| Formula | Symmetry | Theory | Magnetization M [μB/atom] |
|---|---|---|---|
| GdS₆Y₃ | R3 | PBE | 0.70 |
| Br₅Hg₃I | Cmc2₁ | r2SCAN+rVV10 | 0.00 |